Computed values

Lu4SiS3 (space group I4/mmm)
functional: PBEsol
density: 8.71 g/cm³
energy above competing phases: -16 meV/atom
states at Fermi level: 0.29 per eV per atom